According to PET-OMAD-S (machine-learned potential), SrPbS2 in P4/mmm, No. 123 has an excess enthalpy over a mechanical mixture of Fm-3m PbS and Fm-3m SrS of -16.09 meV/atom. At the LDA (VWN) level, Sr3PbS4 in Pm-3m (remark: doubtful: it includes the strain energy of another functional's geometry) shows an excess enthalpy over a mechanical mixture of Fm-3m PbS and Fm-3m SrS of -11.62 meV/atom.